Simulation summary

compound  space group  case  method  work function [eV]
Li6CuAl2  R-3m  (12-32) surface  r²SCAN  3.11